[DFT-r2SCAN] SnSi₃SSe₇ [P1]: hole effective mass (harmonic mean over directions) = 1.203 m_e, energy relative to the composition-weighted average of Sn₄SSe₇ and Si₄SSe₇ in their C2 forms = 0.204 meV per atom
[PBE+D3(BJ)] TiBr₃Cl [P2] (remark: doubtful): hole effective mass (harmonic mean over directions) = 1.609 m_e